ωB97X-D3(BJ) predicts that the gas-phase reaction MoOCl4 + Si(OCH3)(OSiH3)3 → MoO(OSi(OSiH3)3)Cl3 + CH3Cl (second reactant: a molecular model of a methoxy group; surface modeled: silica) has a length of the reacting Mo–Cl bond in the first reactant of 2.27 Å, a Mayer bond order of the reacting Mo-Cl bond in the first reactant of 1.09, a Hirshfeld charge q_Mo in reactant 1 of 0.82 e, a bond distance d(C–O) (reactant 2, reacting bond) of 1.42 Å, a Mayer's bond order for the reacting carbon-oxygen bond in the second-listed reactant of 0.87 and a Hirshfeld partial charge on the C atom of the second reactant of -0.02 e. DFT-r2SCAN predicts that a Ga atom (neighbours O at 1.79, 1.89 and 1.96 Å; H at 1.61 Å; nearest metal Zn at 2.68 Å; 1.61 Å from the defect) at interstitial H (charge -1; as H on metal; nearest metals Ga at 1.6 Å, Zn at 1.7 Å, In at 2.9 Å, Zn at 3.0 Å and Zn at 3.5 Å) in amorphous InGaZnO4 (remark: not checked against measurements; a learned potential made the glass; usually not the lowest form at this charge; includes a lasting rearrangement of the glass; without the cell's charged background, about 0.2 eV higher per unit of positive charge; with the core hole its sign may differ) has an initial-state Ga 1s core-level shift (CLS) from the mean Ga binding energy in the defect-free film of 0.68 eV and an initial-state contribution to the Ga 1s binding energy shift, referenced to the same atom with no defect present of 0.61 eV. DFT-HSE06 gives a substitutional N impurity at the O site in beta-Ga2O3 (C2/m, monoclinic) (charge +2, spin 1/2, on the O site with 3 Ga at a mean 1.91 Å, about C1 symmetry, nucleus: Ga with 5 O at 1.90 to 2.00 Å, 2.98 Å from the atom with the most spin) a ⁶⁹Ga quadrupole coupling constant of 29.0 MHz, a η of 0.29, a Voronoi atomic spin population ρ of 0.006 electrons, a s-projected spin magnetization within the atom's PAW sphere of -0.001 electrons and a d-orbital spin population in the atom's PAW sphere of 0.001 electrons. DFT (LDA) predicts that a bilayer of WSSe (S-W-Se from the bottom) on MoSSe (S-Mo-Se from the bottom) sliding from AbA BcB to AbA CaC stacking (site letters run upward, cations lowercase and anions uppercase, layers constrained to equal in-plane lattice constants) (remark: not checked against measurements) has an in-plane lattice constant of 3.186 Å, an electrostatic potential step change (top − bottom, in vacuum) of 151.2 mV, a switchable 2D polarization (half the absolute change in out-of-plane dipole moment per unit area) of 0.670 pC/m, a sliding barrier (out of AbA BcB stacking) of 22.87 meV per unit cell, a sliding barrier per area (out of AbA BcB stacking) of 2.601 meV/Å² and an interlayer slip barrier from AbA CaC stacking of 14.48 meV per unit cell. RPBE predicts that O at a Σ = 7 (321)[-111] symmetric tilt boundary in BCC W (one segregated atom for every 0.94 nm² of boundary) (remark: only its sign in r2SCAN was checked against measurements) has a Rice-Wang ΔW_sep per solute, no solute migration to a better surface site after cleavage (< 0 embrittling) of -2.60 eV. DFT (LDA) predicts that La-doped rutile TiO2 with 2 La replacing Ti and 1 O vacancy per 8 formula units (SnO2-clamped (101) epitaxial film, most stable arrangement identified, space group P1, ideal rutile axis convention, fixed-strain monodomain values at 0 K) (remark: the same calculation in r2SCAN+rVV10 missed its lab check; the rutile cell is probably only metastable; the rutile cell is partly reconstructed; for one orientation of the dopants; undoped rutile TiO2 comes out much too soft) has a smallest principal component of the static permittivity tensor of 14.4, an intermediate principal static relative permittivity of 23.2 and a largest principal component of the total (electronic + ionic) static dielectric tensor of 28.2. ωB97M-V//ωB97X-D3(BJ) gives the gas-phase dissociation TeMe(SMe)⁻ → Te(SMe) + CH3⁻ (remark: not checked against measurements) a dissociation energy at 0 K of 2.68 eV. HSE06 ΔSCF on r²SCAN+rVV10 geometries predicts that an O atom (in H2O4Ru; bonded to Ru, and to 2 Si of the surface; one of 2 alike) of reacted RuO4 (split into Ru (on Si), 2 × OH (with H from the slab, on Si) and 2 × O (on Si)) on Si(111), with one H on each top Si atom (coverage 0.87 per nm²) (remark: not checked against measurements; other products may be lower; less sure, as electrons probably drifted into a level that the hole pulls down) has an O 1s CLS vs. Ru-bonded O in gas-phase RuO4 of -3.20 eV. PBE0-D3(BJ)//ωB97X-D3(BJ) gives the gas-phase reaction e + CHF3 → CF3 + H⁺ + 2e a reaction threshold energy from thermochemistry at 0 K of 17.96 eV. r²SCAN+rVV10 predicts that bis(ethylbenzene)molybdenum adsorbed on a full inhibitor layer of pyridine (bound by pyridine → C5H4N* + ½ H2; 4.6 per nm²) on pristine Mo(110) (in-plane cell area 1.54 nm²) (remark: not checked against measurements; a structure isn't fully relaxed) has an energy of molecular adsorption, with negative values meaning bound of -0.80 eV. transition-state theory on HSE06-D3(BJ)//r²SCAN+rVV10 predicts that H2 adsorbed on amorphous SiO2 with 4.1 OH per nm², carrying the product of O-H* + Ru(EtCp)(dmpd) → O-Ru(EtCp)* + Hdmpd (1.45 nm² surface unit cell, gas-phase pressure of 10 Pa) (remark: not checked against measurements; one patch of a glass that a learned potential made; the precursor's own reaction is doubtful; the slab has a lower form) has a log10(equilibrium coverage) of the molecularly adsorbed species at 250 °C, as a fraction of sites and with reactions neglected of -7.2. transition-state theory on rev-vdW-DF2//r²SCAN+rVV10 (no better than guessing on published processes) gives the initial uptake of bis(cyclopentadienyl)ruthenium after the inhibitor bis(dimethylamino)dimethylsilane (100 Pa; a layer with a one-molecule gap in each cell wherever it stays, which leaves SiOCH with none) on bare Cu(111) against SiOCH (modelled by methylated amorphous SiO2 with 2.8 Si-CH3 and 1.4 OH per nm²) (precursor partial pressure 10 Pa) (remark: this method missed its lab check on sticking probabilities; first steps on ideal surfaces, not a film's selectivity; one patch of a glass that a learned potential made; the slab may have a lower form; this approach missed its lab check on selectivity; uptake on Cu(111) may be too high; uptake on SiOCH may be too low) a decadic logarithm of the uptake rate ratio r(Cu(111))/r(SiOCH) at 150 °C of 14.1, a decadic logarithm of the uptake rate ratio r(Cu(111))/r(SiOCH) at 250 °C of 10.6 and a decadic logarithm of the uptake rate ratio r(Cu(111))/r(SiOCH) at 350 °C of 8.5. HSE06 on r²SCAN+rVV10 geometries predicts that an antipolar Pbca Hf0.5Zr0.5O2 (100) slab in vacuum (6 cation layers) (orientation given in the axes of a 10.0 × 5.2 × 5.1 Å cell, Hf planes alternating with Zr planes, 2 H2O per surface, in-plane cell area 27 Å²) (remark: not checked against measurements; sensitive to the arrangement of H; the k-mesh can miss a band edge) has a depth of the bulk conduction band minimum below the mean vacuum level of the two faces of 2.52 eV. r²SCAN+rVV10 predicts that free-standing hexagonal BN monolayer with one N atom replaced by Sb (remark: the conduction band edge is a weakly bound state; such values missed their lab check) has an E_CBM - E(+/0) of 5.59 eV and an E_CBM - E(0/-) of 0.33 eV. r²SCAN+rVV10 predicts that an antiparallel bilayer of SnSe2 sliding from AbC AcB to AbC BaC stacking (at -2% biaxial strain, sites lettered from the bottom, anions in capitals) (remark: not checked against measurements) has a unit-cell parameter frozen at the single-layer value for the imposed strain of 3.739 Å, an electrostatic potential step change (top − bottom, in vacuum) of -22.5 mV, a switchable 2D polarization (half the absolute change in out-of-plane dipole moment per unit area) of 0.100 pC/m, an interlayer binding energy E_b of 16.47 meV Å⁻², a sliding barrier ΔE of 16.85 meV per unit cell and an interlayer sliding barrier per unit area of 1.392 meV Å⁻². CCSD(T)//PBE0-D3(BJ) predicts that the gas-phase reaction Nb(OMe)5 + NH3 → Nb(NH2)(OMe)4 + MeOH (remark: not checked against measurements; the saddle lies below the separated products; the barrier from the reactants' complex may be much higher) has a ΔH‡ (298 K), one step, relative to separated reactants of 9.2 kJ mol⁻¹.